crystal	space group	system	functional	remark	formation enthalpy [eV]
HfSnS$_3$Se	#156	neutral Se-on-Sn antisite, 24-atom cell, μ$_i$ = μ$_i$(pure element)	DFT-PBEsol	doubtful: it includes the strain energy of another functional's geometry	2.18
GaSb (gallium antimonide)	-	neutral Ga-on-Sb antisite, Ga-rich environment, 32 atoms per supercell	PET-OMat-S (machine-learned potential)	-	0.65
TiMoN2	P3m1	neutral Mo vacancy (site 1 of 2), 32-atom cell, from the pure elements	PET-OMat-S (machine-learned potential)	-	2.02
LiSrTiH6	F-43m	neutral Li vacancy, 36-atom cell, from the pure elements	revPBE	doubtful: it includes the strain energy of another functional's geometry	1.88
ZrTiO$_4$ (zirconium titanate)	#119	neutral Zr-on-Ti antisite, referenced to the elemental phases, 30 atoms per supercell, biaxial ε$_∥$ = -1% in (001)	MACE-MPA-0 (machine-learned potential)	-	-0.76
Tl$_2$WCl$_6$	#225	neutral H interstitial, 36-atom cell, μ$_i$ = μ$_i$(pure element)	DFT (LDA)	-	2.45
FeCoB	Fmmm	neutral B vacancy, 36-atom cell, from the pure elements	DFT-PBEsol	-	1.57
NbW2Mo2	I4mm	neutral W vacancy (8-fold site), 25-atom cell, from the pure elements	DFT (LDA)	doubtful: it includes the strain energy of another functional's geometry	4.32